First-principles data

Crystal; Space group; System; Theory; Remark; Result
AlLaBi2O6; P4/mmm; -; DFT (r2SCAN); -; density of states within about 0.2 eV of the Fermi level 0.061 states/eV per atom
Al4CO4; Cmc21; uniaxially strained by +0.5% along [100]; hybrid DFT (HSE06); -; "longest distance from C to its first shell of neighbours 1.956 Å; mean transverse strain -0.176 %"
SnFeTh2N2As2; P-4m2; -; DFT (PBEsol); -; formation energy -1.0 eV per atom
Sc2AsBi; P4/mmm; -; DFT (PBEsol); -; calculated band gap 0.0 eV
ZnScInO4; R3m; -; B3LYP; -; calculated smallest direct gap 3.829 eV
In3Al4AsBi6; R3m; -0.8% uniaxial strain along [0001]; DFT (r2SCAN); -; "energy relative to the unstrained cell 0.498 meV/atom; uniaxial stress, positive in tension -0.589 GPa"
TbNaTe2; R-3m; -; DFT (PBEsol); -; largest spin moment on one atom 5.729 μB
W5Nb3; Im-3m; -; MACE-MPA-0 (machine-learned potential); -; volume 17 Å³ per atom
C4H9PO4S; Pc; uniaxially strained by +3% along [001]; r²SCAN+D3(BJ); -; "longest distance from S to its first shell of neighbours 1.804 Å; mean transverse strain -1.091 %"
ZnLa2C2; I4/mmm; -; MACE-MPA-0 (machine-learned potential); -; "elastic constant C44 37.20 GPa; Poisson's ratio (Hill average) 0.275; longitudinal speed of sound in a polycrystal 4.568 km/s; transverse speed of sound in a polycrystal 2.545 km/s; elastic Debye temperature 311.0 K"
BiAg3O4; Aem2; -; DFT (r2SCAN); doubtful: it includes the strain energy of another functional's geometry; energy relative to the I-42m order -112.4 meV/atom
CoMg3O4; Cmmm; -; MACE-MPA-0 (machine-learned potential); -; volume 10 Å³ per atom
NaGeBiTe3; P3m1; uniaxially strained by +2% along [0001]; DD-r²SCANH; -; calculated smallest direct gap 1.522 eV
TiRb2H5; P4/mmm; -; DFT (PBEsol); -; formation energy -0.1 eV per atom
Sn2SeTe; -; two-dimensional crystal, in-plane strain: +1%, biaxial; DFT-LDA; -; electron affinity 3.8 eV
Nb3Si5C8; P3m1; under 4 GPa pressure; DFT (r2SCAN); -; density of states within about 0.4 eV of the Fermi level 0.325 states/eV per atom
Pt2Nb2Se5Te3; P3m1; -; rVV10; without LO-TO splitting; highest zone-center phonon frequency 251 cm⁻¹
NbMoWSSe5; Cm; +3.6% biaxial strain in the (001) plane; r²SCAN+D3(BJ); -; "density of states within about 0.2 eV of the Fermi level 0.298 states/eV per atom; energy relative to the unstrained cell 33.82 meV/atom; mean in-plane stress, positive in tension 7.212 GPa"
Mg6MnAs2; P-62m; +0.75% uniaxial strain along [0001]; hybrid DFT (HSE06); -; "density of states within about 0.2 eV of the Fermi level 0.216 states/eV per atom; spin polarisation near the Fermi level -78.21 %; largest spin moment on one atom 4.256 μB"
SnHfS2Se2; P-3m1; -; r²SCAN+rVV10; -; hole mass (harmonic mean over directions) 0.286 m_e
GaAgNi4; Cmmm; -; DFT (r2SCAN); -; density of states within about 0.2 eV of the Fermi level 1.196 states/eV per atom
AlMn2B2 MAB phase; -; -; DFT-LDA; -; net magnetic moment 0.1 μB per atom
Fe6AlGaSi4; P6/mmm; -; DFT (PBEsol); -; bulk modulus 182 GPa
C5FeS5; C2/c; -; DFT-LDA; -; mean electron effective mass 2.99 electron masses